Simulation summary

Calculations on orthorhombic PdS2 with DFT-HSE06 yield a calculated smallest direct gap of 1.74 eV.
With r2SCAN+rVV10, we obtain for rhombohedral Ga12MgLa5Ba2 (R-3m, rhombohedral) (remark: with most of the surface rearranged) a weighted surface energy of the Wulff shape of 0.82 J m-2, a percentage of total facet area from the dominant form in the equilibrium morphology of 48 %, a flatness of the minimum-surface-energy crystal shape of 2.03, an elongation of the equilibrium morphology of 1, a Wulff shape sphericity Ψ of 0.84 and an energy of formation of a 5 nm nanocrystal of -0.491 eV atom⁻¹.
Calculations on triclinic Ta4AgLu11O28 (P1, triclinic) with r2SCANh yield a mean atomic volume of 12.6 Å^3/atom.
With r2SCANh, we obtain for Sr16Sn7WO32 (P2/m) a calculated band gap Eg of 1.22 eV.
Calculations on the (110) surface of tetragonal BeCd3Te4 (I-42m, tetragonal) with r2SCAN+rVV10 yield an E_surf of 0.41 J m-2.
Calculations on trigonal Mg3Sc9B12F2 (P31m, trigonal) with DFT-r2SCAN yield a G of 71 GPa and a Young modulus of 177 GPa.
With DFT-r2SCAN, we obtain for tetragonal CaSr4Si3 (I4/mcm, tetragonal) a mean atomic volume of 31.4 Å^3/atom.
Calculations on cubic ordered Mg0.75Zn0.25O (Pm-3m, cubic) with DFT-r2SCAN yield an EST(h⁺) of 0.10 eV and a separation between the STH level and the top of the valence band of 1.13 eV.
Calculations on SrSn4As5 (I4/m) with DFT-r2SCAN yield a total magnetic moment per atom of 0.00 μB per atom.
With the study of doping limits (r2SCAN, against HSE06's band edges), we obtain for MgBe2Te3 (Cmc21) an EF − EV at the p-type doping limit of -0.45 eV and an EC − EF at the n-type doping limit of 1.08 eV.
With DFT-HSE06, we obtain for cubic NiMgLiSb (F-43m, cubic) a total magnetic moment per atom of 0.00 μB per atom.
With DFT-r2SCAN, we obtain for rhombohedral GaSr3Te4 (R-3m, rhombohedral) a mean atomic volume of 37.6 Å^3/atom.
Calculations on triclinic Ni4PbCa9Li2Si8O32 (P1, triclinic) with DFT-r2SCAN yield a mean atomic volume of 12.4 Å^3/atom.
Calculations on AgGe23O47 (Pm) with DFT-r2SCAN yield an enthalpy of formation of -1.72 eV atom⁻¹.
With DFT-r2SCAN, we obtain for tetragonal Ni2PrSb2 (P4/nmm, tetragonal) a crystallographic density Dx of 8.36 g/cm^3, an energy relative to competing phases of -7 meV per atom and an electronic DOS g(EF) of 0.41 per eV per atom.
Calculations on orthorhombic Sc3O4F (Cmc21, orthorhombic) with DFT-r2SCAN yield a bulk modulus of 145 GPa.